DFT results

Crystal & Symmetry & System & Theory & Remark & Result \\
\hline
B4 ZnO & - & sulfur–silver complex (S$_{\mathrm{O}}$–Ag$_{\mathrm{Zn}}$), q = +3 & r2SCAN & such values missed their lab check, which had only other elements & Zn 2p BE shift vs. defect-free bulk in the initial-state approximation (single atom 3.5 Å from the defect centre, higher-valued of 2 environments at this distance) 1.00 eV; Zn 2p initial-state CLS (binding-energy scale, perfect-crystal reference) of one atom at a distance of 3.7 Å from the defect centre 1.60 eV; Zn 2p initial-state CLS (binding-energy scale, perfect-crystal reference) of one atom at a distance of 4.0 Å from the defect centre 1.47 eV \\
InGaZnO4 & P2/m & Al on Ga's site next to a vacancy of Ga, Ga and Zn ordered in rows, charge -3 & r2SCAN & such values missed their lab check, which had only other elements & Zn 2p initial-state CLS (binding-energy scale, perfect-crystal reference) of one atom at a distance of 2.5 Å from the defect centre -1.26 eV; Zn 2p initial-state CLS (binding-energy scale, perfect-crystal reference) of one atom at a distance of 2.8 Å from the defect centre -1.15 eV; Ga 2p initial-state CLS (binding-energy scale, perfect-crystal reference) of one atom at a distance of 3.4 Å from the defect centre -1.38 eV; Ga 2p initial-state CLS (binding-energy scale, perfect-crystal reference) of one atom at a distance of 3.5 Å from the defect centre -0.94 eV; Zn 2p initial-state CLS (binding-energy scale, perfect-crystal reference) of one atom at a distance of 4.2 Å from the defect centre -1.28 eV; Zn 2p initial-state CLS (binding-energy scale, perfect-crystal reference) of one atom at a distance of 4.3 Å from the defect centre -0.67 eV \\